Relaxed structures from a DFT study of O on C's site next to O on C's site in C (Fd-3m)

They can include metastable forms, forms that only their symmetry keeps from distorting, and reference structures, such as a clean host or a free molecule. Many lattices were held, and may come from another functional. Learned potentials proposed many of the starting structures, and made any amorphous part.

A supercell with the defect (214 C and 2 O atoms, charge +1, net moment 1 μB), relaxed in r2SCAN:
216
Lattice="0 0 10.6793 0 -10.6793 0 10.6793 0 0" pbc="T T T"
C 0.561 -10.25 0.446
C 4.013 -10.234 0.447
C 7.564 -10.247 0.432
C 5.781 -8.451 0.443
C 9.353 -8.478 0.417
C 2.243 -8.445 0.443
C 0.446 -6.679 0.444
C 4.006 -6.673 0.444
C 7.563 -6.674 0.442
C 2.226 -4.898 0.447
C 5.78 -4.902 0.446
C 9.345 -4.897 0.447
C 0.446 -3.115 0.448
C 4.012 -3.122 0.449
C 7.54 -3.136 0.447
C 5.783 -1.338 0.448
C 2.256 -1.346 0.455
C 9.188 -1.488 0.597
C 10.241 -9.388 1.298
C 3.125 -9.344 1.338
C 6.674 -9.342 1.331
C 1.338 -7.569 1.33
C 4.894 -7.563 1.336
C 8.452 -7.575 1.326
C 3.114 -5.787 1.336
C 6.674 -5.788 1.337
C 10.235 -5.789 1.334
C 1.335 -4.007 1.338
C 4.895 -4.011 1.339
C 8.451 -4.014 1.341
C 3.129 -2.232 1.342
C 6.665 -2.232 1.342
C 8.439 -0.464 1.344
C 4.898 -0.446 1.338
C 10.22 -2.244 1.354
C 1.38 -0.453 1.358
C 9.348 -10.253 2.211
C 2.246 -10.239 2.238
C 5.786 -10.237 2.225
C 0.45 -8.472 2.207
C 4.008 -8.454 2.226
C 7.566 -8.46 2.22
C 2.225 -6.678 2.225
C 5.785 -6.676 2.224
C 9.347 -6.684 2.218
C 0.445 -4.9 2.228
C 4.004 -4.898 2.227
C 7.563 -4.901 2.227
C 2.227 -3.118 2.228
C 5.781 -3.12 2.23
C 9.346 -3.139 2.249
C 0.446 -1.338 2.225
C 4.012 -1.339 2.231
C 7.541 -1.337 2.246
C 1.339 -9.351 3.112
C 8.458 -9.351 3.105
C 4.896 -9.343 3.114
C 3.115 -7.565 3.114
C 6.675 -7.566 3.112
C 10.235 -7.576 3.104
C 1.335 -5.788 3.115
C 4.894 -5.786 3.116
C 8.454 -5.791 3.114
C 3.115 -4.008 3.118
C 6.675 -4.008 3.118
C 10.233 -4.018 3.128
C 1.335 -2.228 3.117
C 4.895 -2.229 3.121
C 8.451 -2.23 3.124
C 10.237 -0.45 3.112
C 3.124 -0.447 3.123
C 6.665 -0.448 3.125
C 0.445 -10.237 4.002
C 4.007 -10.236 4.007
C 7.565 -10.236 4.001
C 2.224 -8.455 4.002
C 5.785 -8.454 4.001
C 9.345 -8.459 3.997
C 0.446 -6.679 4
C 4.004 -6.675 4.004
C 7.564 -6.676 4.002
C 2.224 -4.897 4.006
C 5.784 -4.896 4.006
C 9.345 -4.901 4.011
C 0.445 -3.118 4.01
C 4.004 -3.117 4.008
C 7.564 -3.117 4.011
C 2.226 -1.337 4.008
C 5.78 -1.336 4.012
C 9.345 -1.338 4.006
C 3.112 -9.343 4.894
C 6.674 -9.343 4.888
C 10.235 -9.344 4.889
C 1.335 -7.564 4.891
C 4.894 -7.563 4.892
C 8.454 -7.563 4.887
C 3.115 -5.784 4.895
C 6.674 -5.784 4.894
C 10.233 -5.784 4.895
C 1.335 -4.005 4.898
C 4.894 -4.005 4.896
C 8.454 -4.004 4.901
C 3.114 -2.226 4.897
C 6.674 -2.226 4.898
C 10.235 -2.224 4.899
C 1.334 -0.445 4.896
C 4.891 -0.445 4.894
C 8.455 -0.445 4.893
C 2.223 -10.235 5.785
C 5.778 -10.232 5.774
C 9.343 -10.231 5.779
C 0.443 -8.451 5.779
C 4.002 -8.452 5.781
C 7.561 -8.449 5.775
C 2.224 -6.673 5.783
C 5.783 -6.672 5.782
C 9.343 -6.668 5.778
C 0.446 -4.89 5.789
C 4.004 -4.894 5.785
C 7.564 -4.892 5.786
C 2.225 -3.115 5.787
C 5.785 -3.115 5.786
C 9.347 -3.108 5.794
C 0.446 -1.334 5.788
C 4.006 -1.334 5.783
C 7.563 -1.332 5.784
C 1.332 -9.337 6.676
C 4.892 -9.34 6.668
C 8.448 -9.339 6.659
C 3.113 -7.561 6.671
C 6.672 -7.559 6.67
C 10.234 -7.549 6.659
C 1.335 -5.781 6.675
C 4.894 -5.782 6.673
C 8.454 -5.777 6.673
C 3.115 -4.004 6.676
C 6.675 -4.002 6.676
C 10.235 -3.993 6.686
C 1.339 -2.22 6.679
C 4.894 -2.226 6.674
C 8.452 -2.216 6.686
C 3.121 -0.444 6.669
C 6.657 -0.443 6.657
C 10.233 -0.439 6.676
C 7.53 -10.226 7.533
C 9.338 -8.428 7.537
C 0.436 -10.243 7.575
C 4.009 -10.231 7.558
C 2.226 -8.453 7.563
C 5.777 -8.447 7.557
C 0.443 -6.67 7.561
C 4.002 -6.671 7.562
C 7.561 -6.666 7.559
C 2.224 -4.892 7.565
C 5.785 -4.891 7.564
C 9.345 -4.887 7.568
C 0.45 -3.098 7.582
C 4.008 -3.116 7.564
C 7.567 -3.11 7.569
C 2.243 -1.333 7.555
C 5.781 -1.333 7.56
C 9.353 -1.307 7.587
C 3.126 -9.339 8.449
C 6.655 -9.336 8.446
C 10.235 -9.291 8.4
C 1.332 -7.566 8.448
C 8.448 -7.549 8.449
C 1.373 -0.443 8.446
C 8.387 -0.436 8.403
C 4.892 -7.557 8.451
C 3.112 -5.784 8.453
C 6.674 -5.778 8.453
C 10.235 -5.779 8.454
C 1.339 -4.002 8.461
C 4.896 -4.004 8.454
C 8.458 -3.995 8.461
C 3.125 -2.228 8.454
C 6.675 -2.221 8.452
C 10.24 -2.188 8.499
C 4.895 -0.444 8.451
O 9.142 -10.066 9.175
C 2.254 -10.228 9.338
C 5.778 -10.231 9.341
C 4.009 -8.449 9.341
C 7.529 -8.423 9.337
C 2.223 -6.676 9.345
C 5.778 -6.665 9.342
C 9.343 -6.669 9.341
C 0.445 -4.892 9.347
C 4.007 -4.897 9.346
C 7.565 -4.892 9.346
C 2.246 -3.129 9.349
C 5.786 -3.115 9.347
C 4.013 -1.337 9.344
C 0.436 -8.465 9.353
C 9.348 -3.102 9.363
C 0.56 -1.336 9.36
C 7.564 -1.322 9.356
C 1.373 -9.336 10.233
C 4.895 -9.341 10.233
C 8.386 -9.293 10.226
C 3.121 -7.559 10.233
C 10.232 -7.566 10.228
C 6.657 -7.547 10.233
C 1.334 -5.786 10.235
C 4.891 -5.784 10.235
C 8.455 -5.782 10.235
C 3.124 -4.013 10.237
C 6.664 -4.015 10.238
C 10.237 -4.002 10.24
C 1.38 -2.248 10.243
C 4.898 -2.227 10.236
C 3.132 -0.447 10.236
C 6.666 -0.443 10.233
C 8.439 -2.234 10.253
O 10.589 -0.462 10.253

A supercell with the defect (94 C and 2 O atoms, charge +1, net moment 1 μB), relaxed in r2SCAN:
96
Lattice="-7.1196 3.5598 3.5598 -7.1196 -5.3397 1.7799 0 1.7799 8.8994" pbc="T T T"
C -4.001 -2.224 1.335
C -2.184 -0.468 1.336
C -4.894 -3.122 2.218
C -3.118 -1.335 2.223
C -1.316 0.435 2.225
C -5.049 0.298 2.37
C -7.551 -4.009 3.11
C -5.784 -2.232 3.112
C -4.019 -0.457 3.126
C -7.564 -0.444 3.118
C -5.795 1.32 3.123
C -2.185 1.33 3.133
C -10.125 -3.13 4.004
C -6.674 -3.115 4.001
C -8.445 -1.326 4.005
C -4.894 -1.349 4.019
C -6.69 0.446 4.024
C -3.118 0.447 4.003
C -8.437 2.208 4.007
C -4.891 2.21 3.992
C -11.117 -2.266 4.858
C -7.557 -2.221 4.896
C -4.005 -2.221 4.891
C -9.343 -0.447 4.893
C -5.783 -0.442 4.903
C -2.226 -0.443 4.892
C -7.563 1.326 4.904
C -4.001 1.335 4.893
C -5.776 3.108 4.885
C -8.445 -3.112 5.795
C -13.787 -1.341 5.778
C -10.235 -1.349 5.768
C -6.678 -1.328 5.788
C -3.117 -1.33 5.787
C -8.463 0.445 5.791
C -1.344 0.447 5.785
C -4.892 0.451 5.793
C -6.67 2.222 5.785
C -3.118 2.227 5.786
C -7.571 -3.998 6.675
C -9.345 -2.224 6.672
C -5.785 -2.21 6.674
C -11.124 -0.453 6.663
C -7.568 -0.439 6.679
C -4.001 -0.434 6.683
C -9.348 1.334 6.676
C -5.781 1.342 6.686
C -2.224 1.341 6.676
C -7.566 3.11 6.663
C -6.703 4.009 7.54
C -6.703 -3.085 7.56
C -12.016 -1.337 7.557
C -8.467 -1.326 7.566
C -4.895 -1.326 7.566
C -10.241 0.444 7.561
C -6.675 0.45 7.57
C -3.113 0.462 7.581
C -8.46 2.225 7.563
C -4.887 2.251 7.588
C -7.572 -2.207 8.448
C -12.904 -0.445 8.442
C -5.848 3.123 8.41
C -11.125 -2.22 8.454
C -9.349 -0.435 8.455
C -5.778 -0.435 8.458
C -7.564 1.34 8.452
C -3.998 1.37 8.495
C -8.444 -3.111 9.334
C -6.672 -1.331 9.339
C -8.457 0.447 9.346
C -12.018 0.464 9.327
C -10.247 -1.344 9.356
C -4.893 0.457 9.36
C -6.678 2.236 9.357
C -3.007 2.22 9.357
C -9.312 -2.227 10.225
C -5.781 -2.235 10.223
C -7.563 -0.451 10.231
C -11.118 -0.392 10.183
C -9.345 1.334 10.23
C -5.797 1.327 10.249
C -7.573 3.115 10.233
O -3.653 3.091 10.255
O -12.219 -1.175 10.968
C -8.437 -1.335 11.116
C -10.245 0.435 11.135
C -6.694 0.429 11.122
C -8.461 2.222 11.128
C -6.674 3.992 11.113
C -12.967 -0.398 12.006
C -9.309 -0.438 12.012
C -11.123 1.335 12.009
C -9.341 3.115 12.018
C -7.554 4.893 12.008
C -12.005 0.423 12.877
C -10.236 2.224 12.905

A supercell with the defect (94 C and 2 O atoms, charge +1, net moment 1 μB), relaxed in HSE06:
96
Lattice="-7.1196 3.5598 3.5598 -7.1196 -5.3397 1.7799 0 1.7799 8.8994" pbc="T T T"
C -4.001 -2.224 1.335
C -2.184 -0.468 1.336
C -4.894 -3.122 2.217
C -3.117 -1.335 2.224
C -1.315 0.435 2.225
C -5.051 0.295 2.374
C -7.551 -4.009 3.11
C -5.784 -2.232 3.111
C -4.018 -0.459 3.128
C -7.564 -0.444 3.118
C -5.796 1.32 3.125
C -2.184 1.329 3.133
C -10.126 -3.133 4.001
C -6.674 -3.114 4
C -8.445 -1.325 4.005
C -4.894 -1.35 4.02
C -6.691 0.446 4.025
C -3.118 0.446 4.003
C -8.436 2.209 4.006
C -4.891 2.209 3.992
C -11.116 -2.266 4.858
C -7.557 -2.221 4.895
C -4.006 -2.222 4.892
C -9.343 -0.447 4.893
C -5.783 -0.442 4.903
C -2.226 -0.444 4.893
C -7.563 1.326 4.905
C -4.001 1.334 4.893
C -5.776 3.108 4.885
C -8.445 -3.112 5.794
C -13.786 -1.341 5.778
C -10.235 -1.349 5.768
C -6.678 -1.327 5.788
C -3.118 -1.331 5.788
C -8.463 0.445 5.791
C -1.344 0.447 5.785
C -4.892 0.451 5.793
C -6.67 2.222 5.785
C -3.118 2.226 5.785
C -7.572 -3.998 6.675
C -9.346 -2.224 6.672
C -5.786 -2.209 6.673
C -11.124 -0.453 6.663
C -7.568 -0.438 6.679
C -4.001 -0.433 6.683
C -9.348 1.334 6.676
C -5.781 1.343 6.686
C -2.224 1.341 6.676
C -7.565 3.109 6.664
C -6.703 4.01 7.54
C -6.703 -3.084 7.558
C -12.015 -1.337 7.557
C -8.467 -1.326 7.566
C -4.895 -1.325 7.566
C -10.241 0.444 7.562
C -6.675 0.45 7.57
C -3.112 0.462 7.581
C -8.459 2.225 7.563
C -4.886 2.251 7.587
C -7.572 -2.207 8.448
C -12.905 -0.444 8.441
C -5.843 3.129 8.412
C -11.125 -2.22 8.454
C -9.351 -0.436 8.456
C -5.778 -0.435 8.458
C -7.563 1.341 8.453
C -3.997 1.37 8.496
C -8.444 -3.111 9.333
C -6.672 -1.332 9.339
C -8.457 0.446 9.346
C -12.02 0.465 9.325
C -10.248 -1.345 9.356
C -4.893 0.457 9.36
C -6.677 2.237 9.358
C -3.007 2.223 9.36
C -9.312 -2.227 10.225
C -5.781 -2.235 10.223
C -7.563 -0.452 10.231
C -11.129 -0.398 10.189
C -9.347 1.332 10.231
C -5.798 1.326 10.249
C -7.573 3.115 10.233
O -3.647 3.094 10.252
O -12.217 -1.167 10.96
C -8.437 -1.335 11.116
C -10.246 0.434 11.135
C -6.695 0.428 11.122
C -8.462 2.222 11.128
C -6.673 3.991 11.111
C -12.962 -0.4 12
C -9.309 -0.438 12.012
C -11.123 1.336 12.01
C -9.341 3.115 12.018
C -7.553 4.893 12.007
C -12.004 0.423 12.877
C -10.236 2.224 12.905

A supercell with the defect (94 C and 2 O atoms, charge +1, net moment 1 μB), relaxed in PBEsol:
96
Lattice="-7.1196 3.5598 3.5598 -7.1196 -5.3397 1.7799 0 1.7799 8.8994" pbc="T T T"
C -4.001 -2.225 1.334
C -2.184 -0.469 1.336
C -4.894 -3.122 2.217
C -3.117 -1.336 2.223
C -1.317 0.436 2.224
C -5.039 0.306 2.362
C -7.551 -4.009 3.11
C -5.784 -2.231 3.111
C -4.017 -0.457 3.126
C -7.563 -0.444 3.117
C -5.792 1.324 3.12
C -2.184 1.329 3.135
C -10.129 -3.129 4.008
C -6.674 -3.115 4.001
C -8.445 -1.327 4.005
C -4.895 -1.348 4.018
C -6.688 0.444 4.022
C -3.117 0.447 4.004
C -8.436 2.208 4.006
C -4.891 2.212 3.993
C -11.117 -2.264 4.859
C -7.557 -2.221 4.895
C -4.004 -2.22 4.89
C -9.343 -0.447 4.892
C -5.782 -0.442 4.902
C -2.226 -0.443 4.893
C -7.562 1.326 4.904
C -4.001 1.335 4.894
C -5.776 3.109 4.886
C -8.445 -3.111 5.795
C -13.787 -1.341 5.778
C -10.235 -1.348 5.768
C -6.678 -1.328 5.787
C -3.117 -1.33 5.787
C -8.462 0.445 5.79
C -1.344 0.448 5.785
C -4.892 0.452 5.793
C -6.67 2.222 5.785
C -3.118 2.227 5.786
C -7.571 -3.998 6.676
C -9.345 -2.224 6.673
C -5.785 -2.211 6.674
C -11.124 -0.453 6.663
C -7.567 -0.439 6.678
C -4.001 -0.434 6.683
C -9.347 1.334 6.675
C -5.781 1.343 6.686
C -2.224 1.341 6.677
C -7.566 3.109 6.663
C -6.704 4.009 7.54
C -6.703 -3.085 7.559
C -12.016 -1.337 7.557
C -8.467 -1.326 7.566
C -4.895 -1.326 7.566
C -10.241 0.444 7.561
C -6.675 0.45 7.569
C -3.113 0.461 7.581
C -8.46 2.225 7.563
C -4.887 2.252 7.588
C -7.572 -2.207 8.449
C -12.904 -0.445 8.443
C -5.848 3.125 8.414
C -11.125 -2.22 8.455
C -9.349 -0.435 8.454
C -5.778 -0.436 8.457
C -7.564 1.34 8.452
C -3.999 1.368 8.494
C -8.446 -3.111 9.335
C -6.672 -1.332 9.339
C -8.457 0.447 9.346
C -12.018 0.464 9.327
C -10.246 -1.343 9.355
C -4.893 0.456 9.358
C -6.679 2.235 9.356
C -3.011 2.217 9.356
C -9.315 -2.225 10.227
C -5.781 -2.235 10.223
C -7.562 -0.45 10.231
C -11.111 -0.388 10.179
C -9.344 1.335 10.23
C -5.794 1.33 10.246
C -7.573 3.115 10.234
O -3.668 3.078 10.268
O -12.222 -1.181 10.974
C -8.438 -1.335 11.116
C -10.244 0.435 11.133
C -6.693 0.43 11.123
C -8.461 2.223 11.127
C -6.675 3.993 11.113
C -12.967 -0.401 12.005
C -9.312 -0.439 12.01
C -11.123 1.335 12.009
C -9.341 3.115 12.018
C -7.555 4.893 12.009
C -12.006 0.422 12.876
C -10.236 2.223 12.905

A supercell with the defect (94 C and 2 O atoms, charge +1, net moment 1 μB), relaxed in RPBE:
96
Lattice="-7.1196 3.5598 3.5598 -7.1196 -5.3397 1.7799 0 1.7799 8.8994" pbc="T T T"
C -4.002 -2.225 1.334
C -2.184 -0.47 1.336
C -4.894 -3.122 2.217
C -3.117 -1.335 2.223
C -1.317 0.436 2.224
C -5.043 0.303 2.365
C -7.551 -4.009 3.11
C -5.784 -2.231 3.111
C -4.017 -0.457 3.126
C -7.563 -0.444 3.118
C -5.793 1.323 3.121
C -2.184 1.33 3.135
C -10.128 -3.127 4.009
C -6.674 -3.115 4.001
C -8.445 -1.326 4.005
C -4.895 -1.348 4.018
C -6.688 0.445 4.023
C -3.117 0.447 4.004
C -8.436 2.208 4.006
C -4.891 2.211 3.993
C -11.117 -2.264 4.86
C -7.557 -2.221 4.895
C -4.004 -2.22 4.89
C -9.343 -0.447 4.892
C -5.782 -0.442 4.902
C -2.226 -0.443 4.893
C -7.562 1.326 4.904
C -4.001 1.335 4.894
C -5.776 3.108 4.886
C -8.445 -3.111 5.795
C -13.787 -1.341 5.778
C -10.235 -1.348 5.768
C -6.677 -1.328 5.787
C -3.117 -1.33 5.787
C -8.462 0.445 5.79
C -1.343 0.448 5.785
C -4.892 0.451 5.793
C -6.67 2.222 5.785
C -3.118 2.227 5.786
C -7.571 -3.998 6.676
C -9.345 -2.224 6.673
C -5.785 -2.21 6.674
C -11.124 -0.453 6.663
C -7.567 -0.439 6.678
C -4.001 -0.434 6.683
C -9.347 1.334 6.675
C -5.781 1.342 6.685
C -2.224 1.341 6.676
C -7.567 3.109 6.663
C -6.704 4.009 7.54
C -6.703 -3.084 7.56
C -12.016 -1.337 7.557
C -8.467 -1.326 7.565
C -4.895 -1.326 7.566
C -10.241 0.444 7.561
C -6.675 0.45 7.569
C -3.113 0.461 7.58
C -8.46 2.225 7.563
C -4.887 2.25 7.587
C -7.572 -2.206 8.449
C -12.904 -0.445 8.442
C -5.85 3.122 8.411
C -11.125 -2.22 8.455
C -9.348 -0.435 8.454
C -5.778 -0.436 8.457
C -7.564 1.34 8.452
C -3.998 1.368 8.493
C -8.445 -3.111 9.335
C -6.672 -1.331 9.339
C -8.457 0.446 9.346
C -12.018 0.464 9.326
C -10.246 -1.343 9.355
C -4.893 0.457 9.358
C -6.679 2.235 9.356
C -3.009 2.216 9.354
C -9.315 -2.225 10.226
C -5.781 -2.235 10.223
C -7.562 -0.451 10.231
C -11.11 -0.387 10.178
C -9.344 1.335 10.23
C -5.795 1.329 10.246
C -7.573 3.115 10.233
O -3.668 3.079 10.268
O -12.219 -1.182 10.974
C -8.438 -1.335 11.116
C -10.243 0.436 11.133
C -6.693 0.43 11.122
C -8.461 2.223 11.127
C -6.675 3.993 11.114
C -12.968 -0.399 12.008
C -9.311 -0.439 12.01
C -11.123 1.335 12.009
C -9.341 3.115 12.018
C -7.555 4.893 12.009
C -12.006 0.423 12.877
C -10.236 2.223 12.905
